Calculated properties

crystal & space group & theory & volume [Å³ per atom] \\
\hline
CsReN$_{2}$F$_{2}$ & No. 15 & PBEsol & 18.7 \\